## ZrAgZn intermetallic (P63/mmc, No. 194), (11-24) facet
DFT (r2SCAN) results
work function: 3.97 eV

## BaPd3Sn intermetallic (Imma, No. 74), (121) facet
DFT (r2SCAN) results
work function: 3.74 eV

## AcTiGe3 (P63/mmc), (10-12) surface
DFT (r2SCAN) results
work function: 3.81 eV

## D03 LaMg3 (110)
r2SCAN+rVV10 results
work function: 3.65 eV

## HfIrCu intermetallic (Cmcm, No. 63), (011) facet
DFT (r2SCAN) results
work function: 4.04 eV

## Sc3Ag4Al4 intermetallic (Immm, No. 71), (107) facet
DFT (LDA) results
work function: 4.18 eV

## TaV2W2Si10 (tantalum vanadium tungsten silicide) (I4/mmm, No. 139), (105) facet
DFT (r2SCAN) results
work function: 5.01 eV

## Y5Ge4 (yttrium germanide) (Cmce, No. 64), (010) facet
DFT (r2SCAN) results
work function: 2.95 eV

## ErCu4Be intermetallic (R3m, No. 160), (11-20) facet
DFT (r2SCAN) results
work function: 3.81 eV

## LiNd2Si2 (P4/mbm), (211) surface
DFT (r2SCAN) results
work function: 3.24 eV

## Pt7SnSi2 (platinum tin silicide) (I4/mmm, No. 139), (105) facet
DFT (r2SCAN) results
work function: 5.03 eV

## Y4In2O (yttrium indium oxide) (P21/m, No. 11), (001) facet
r2SCAN+rVV10 results
work function: 3.73 eV